Calculated properties

According to ωB97M-V/C-PCM//B3LYP-D4, Ge–O bond breaking by H₃PO₄(aq) in the oxide of SiGe modeled as a Ge(OH)₂F-OSiH₃ cluster (associative alternative to the lowest reaction path identified, at 1 M etchant with 3 more explicit waters) (remark: this method missed its lab check) has a maximum Gibbs energy rise from the reactants or any minimum to a later transition state at 25 °C of 72.5 kJ mol⁻¹. At the ωB97M-V/SMD//B3LYP-D4 level, the aqueous cleavage of the Ge-Si bond of GeH2-Si on an edge of a ten-atom cage cut from silicon and capped with H, as on a (100) face, with Si elsewhere (a cluster model of SiGe) by water (alternative direct route with no adduct rather than the lowest route found, in neat water with 3 additional explicit waters) (remark: this method missed its lab check; ωB97M-V's barriers for Ge and SiGe are far above those from measured etch rates) shows a maximum Gibbs energy rise from the reactants or any minimum to a later transition state at 25 °C of 176.2 kJ mol⁻¹. At the PBE0-D3(BJ)/SMD//B3LYP-D4 level, the aqueous cleavage of the Si-O bond of Si(OH)3-OSn(OH)3 (a cluster model of a silicate of Sn) by HF (3 further explicit waters, etchant at 1 mol/L, associative path) (remark: this method missed its lab check; the metal has fewer neighbors than in many solids, so may react far more easily than its film; the metal may hold too few waters; forms with a further bridge, which can be much lower, were left out) shows a maximum Gibbs energy rise from the reactants or any minimum to a later transition state at 25 °C of 46.3 kJ mol⁻¹ and a log10 of the Eyring rate constant per bond (s⁻¹) at 25 °C and 1 M etchant of 4.7.